Calculations on Sr2GaSn (Amm2) with isotropic Eliashberg theory in r2SCAN yield an isotropic Eliashberg T_c (r2SCAN) of 0.0 K.
With isotropic Eliashberg theory in r2SCAN, we obtain for LiPb3 (Pm-3m) an isotropic Eliashberg T_c (r2SCAN) of 6.5 K.
With isotropic Eliashberg theory in r2SCAN, we obtain for Li2Ti3Ag4Cd (P4/mmm) an isotropic Eliashberg T_c (r2SCAN) of 0.8 K.
With isotropic Eliashberg theory in r2SCAN, we obtain for Pt4Hg2Si (P4/mmm) an isotropic Eliashberg T_c (r2SCAN) of 0.0 K.